Ag₂TlInS₄ (I4̄, #82) by PET-MAD-S 1.6 (machine-learned potential) => average volume per atom 25.1 Å3/atom